Task: estimate the ωB97X-D3(BJ) result for the gas-phase proton-transfer reaction AlH(CH$_3$)$_2$ + HBr → AlH(CH$_3$)Br + CH$_4$.
Answer: activation entropy at 298 K and 1 bar (from separated reactants, singlet path) -142.1 J/(mol K) and zero-point contribution to the activation enthalpy (from separated reactants, singlet path) 3.7 kJ/mol

Task: estimate the ωB97X-D3(BJ) result for the gas-phase oxidative addition MoHCp(CO)2 + CH4 → MoH2(CH3)Cp(CO)2.
Answer: activation entropy at 298 K and 1 bar (from separated reactants, singlet path) -147.1 J/(mol K) and zero-point contribution to the activation enthalpy (from separated reactants, singlet path) -0.1 kJ/mol

Task: estimate the ωB97X-D3(BJ) result for the gas-phase ligand-exchange reaction SiH$_2$I$_2$ + SiF$_4$ → SiHFI$_2$ + SiHF$_3$.
Answer: activation entropy at 298 K and 1 bar (from separated reactants, singlet path) -157.0 J/(mol K) and zero-point contribution to the activation enthalpy (from separated reactants, singlet path) 5.3 kJ/mol

Task: estimate the ωB97X-D3(BJ) result for the gas-phase reaction MoH2Cp2 + SiH(OSiH3)3 → MoH(Si(OSiH3)3)Cp2 + H2 (second reactant: a molecular model of a hydride; surface modeled: silica).
Answer: activation entropy at 298 K and 1 bar (from separated reactants, singlet path) -176.7 J/(mol K) and zero-point contribution to the activation enthalpy (from separated reactants, singlet path) -9.1 kJ/mol